DFT results

| Formula | Space group | Case | Theory | Remark | Result | lab value |
|---|---|---|---|---|---|---|
| CdZnBi4S8 | I-4 | - | PBE | - | formation energy -0.39 eV/atom | - |
| hexagonal gallium monotelluride | - | nanosheet, 3-layer slab | rev-vdW-DF2 | - | ionization energy 4.94 eV | GaTe (C2/m): ionisation energy = 4.95 eV |
| InSbSTe2 | R3m | sheet, 1 layer | PBEsol+D3 | doubtful | electron affinity 4.92 eV | - |
| SnInNb6 | Pm-3 | neutral tin on the indium site, 32-atom simulation cell, with respect to the elemental phases | PBEsol | - | formation energy -0.80 eV | - |
| Hg2Cd2S3Se (11-20) | P3m1 | 4.3 Å thick film | PBEsol | - | calculated smallest direct gap 1.905 eV | - |
| SnGeO4 (001) | P-42_1m | 6.1 Å thick film | r2SCAN | - | electron affinity 6.38 eV | - |
| NbTiCN (11-20) | R3m | 7.7 Å thick film | vdW-DF-C09 | doubtful: it includes the strain energy of another functional's geometry | surface energy 3.51 J/m2 | - |
| Ba2CuO2Br | R-3m | neutral Ba vacancy, 24-atom cell, from the pure elements | PBE | doubtful: it includes the strain energy of another functional's geometry | formation energy 6.14 eV | - |
| 4H-germanium (0001) | - | 13.2 Å layer with hydrogen surface passivation | PBEsol | - | surface energy relative to the bulk and H2 molecules 0.266 J/m² | - |
| SnZrS4 | P-3m1 | neutral sulfur vacancy defect (next to 3 Zr), 24 atoms/cell | LDA | doubtful | net spin moment of the cell 0.440 μB; largest spin moment on one atom 0.133 μB | - |
| Re2C | P6_3/mmc | sulfur atom occupying a carbon lattice site, on 1 of 8 sublattice sites | r2SCAN | - | lattice constant a 2.877 Å; lattice constant c 9.899 Å; mean distance from the doped site to its 6 nearest neighbours 2.263 Å; change in volume per atom 2.738 % | - |
| InScN2 | R-3m | neutral nitrogen vacancy defect, biaxial ε_∥ = +2% in (0001) ({111} in cubic indices), 28 atoms/cell, μ_i from the pure elements | MACE-MPA-0 (machine-learned potential) | - | formation energy 2.08 eV | - |
| Al2PAs | Pmn21 | neutral As-on-P antisite, 32-atom cell, from the pure elements | PBE | doubtful: it includes the strain energy of another functional's geometry | formation energy 0.44 eV | - |
| SnMg2GeO6 | Cm | - | PBE+D3(BJ) | - | mean electron effective mass 0.26 m_e | - |
| Cu3BiSe2O8Cl | Pmmn | - | SCAN | - | largest spin moment on one atom 0.685 μB | - |
| Al3Ga3P5As | P3m1 | neutral phosphorus vacancy defect (site 3 of 5), 36-atom simulation cell, with respect to the elemental phases | WC | doubtful: it includes the strain energy of another functional's geometry | formation energy 3.88 eV | - |
| galena (lead monosulfide) | Fm-3m | - | HSE06 | - | calculated band gap 1.01 eV | band gap = 0.4 eV (298 K) |
| Ga3AlP2Sb2 | Cm | Sn substituting for Sb (next to 2 Al and 2 Ga), 1 in 8 | r2SCAN | doubtful | substitution energy 1.00 eV | - |
| Sc2GaN3 (10-10) | P-3m1 | 10.9 Å thick film | PBE | - | calculated smallest direct gap 1.317 eV | - |
| AlGaInN3 | P3m1 | neutral gallium vacancy defect (site 1 of 2), 36 atoms/cell | PBEsol | - | mean outward shift of the defect site's first shell of neighbours 0.293 Å; largest shift of a host atom 0.408 Å | - |
| Na2CdSnSe4 | C2/m | (010) surface, 4.0 Å film | PBEsol | - | calculated smallest direct gap 2.074 eV | - |
| Li2CuO2 | Immm | (010) surface, 7.4 Å film | PBE | - | density of states within about 0.2 eV of the Fermi level 0.660 states/eV per atom | - |
| Pb2Sn2SeS5 | - | sheet | rev-vdW-DF2 | doubtful | work function 6.65 eV | - |
| Bi2O2Se (bismuth oxyselenide) | I4/mmm | (101) slab, 11.1 Å thick film | r2SCAN | - | calculated band gap 1.75 eV | - |
| Ga3AlTe2SeS | - | nanosheet | PBEsol | doubtful | ionization energy 5.43 eV | - |
| Ge5Si7 | R3 | antimony atom occupying a germanium lattice site (site 5 of 5), on 1 of 10 sublattice sites | AM05 | - | substitution energy 0.92 eV | - |
| Ga2In3As3Sb2 (11-20) | R3m | 6.5 Å thick film | r2SCAN | - | ionization energy 5.02 eV | - |
| rock-salt TlBr | Fm-3m | (110) surface, 4.6 Å film | PET-MAD-S 1.6 (machine-learned potential) | - | surface energy 0.12 J/m2 | - |
| PbMgO2 | P4mm | nanosheet, 1 layer thick | LDA | doubtful | ionization energy 4.34 eV | - |
| CuAu-type BiNa (110) | - | 14.4 Å thick film | PBEsol | - | work function 3.14 eV | - |
| In2NAs | P3m1 | - | PBE | - | lattice constant a 3.929 Å; lattice constant c 6.663 Å; density 5.939 g/cm³; mean distance to the nearest neighbour 2.322 Å; shortest distance between two atoms 2.188 Å | - |
| Sn4As3 | R-3m | - | r2SCAN | - | density of states within about 0.4 eV of the Fermi level 0.279 states/eV per atom | - |